DFT results

Compound & Case & Functional & Remark & Core-level C 1s binding energy (from the Fermi level, calibrated to one measured line) [eV] \\
\hline
0.25 ML O(fcc)/Ir(111)-(2×2) & C atom (bonded to 3 H and Si; one of 2 alike) of intact adsorbed SiMe2(NMe2)2, 0.98 nm⁻² coverage & PBEsol ΔSCF on r2SCAN+rVV10 geometries & its lab check passed, but had no case like this & 284.24 \\